Calculated properties

Formula; Symmetry; System; Theory; Result
Ba5Ga5Pb; P-6m2; -; DFT-r2SCAN; magnetic moment per atom 0.00 μB per atom
Li2MoO3(TeO3); R3; -; DFT-HSE06; computed electronic band gap 3.77 eV
Ge3HgTe4; Pm-3m; -; r²SCAN+rVV10, from the optical spectrum; plasma frequency of the Drude term 2.13 eV
B4LaRu; Cmmm; -; DFT-r2SCAN; atomic volume 11.2 Å³/atom
CrF6Y; R-3; -; r²SCAN+U; computed direct gap Eg^dir 4.26 eV
Hg3ILiS3; R3m; -; DFT-HSE06; computed electronic band gap 1.35 eV
O5Sc2Zr; P-1; -; LDA, of the electrons alone, at long wavelengths; refractive index anisotropy (Δn) 0.036
Lu2Sb2Zr; P4/nmm; -; r²SCAN+rVV10, from the Fermi surface; mean plasma energy ħω_p 2.59 eV
In3NbS2; P-6m2; -; r²SCAN+rVV10; magnetic moment per atom 0.00 μB per atom
NdO4Ta; Cmc21; -; DFT-r2SCAN; E_form -3.45 eV atom⁻¹
ZrNiAl; P-62m; -; DFT (LDA); atomic volume 15.2 Å³/atom
Li3Si4Tc2; P-3m1; -; DFT-PBEsol; atomic volume 13.3 Å³/atom
rock-salt CrN; Fm-3m; -; r²SCAN, averaged at 300 K; mean hole effective mass mh* 1.04 m0
Ba2H3I; P-3m1; -; DFT-r2SCAN; magnetic moment per atom 0.00 μB per atom
Cu3Lu5NiY; P4mm; -; DFT-r2SCAN; N(EF) 0.704 per eV per atom
PdTe; P63/mmc; wavelength: 633, thickness: 10; PBEsol, from the optical spectrum; plasma frequency of the Drude term 5.70 eV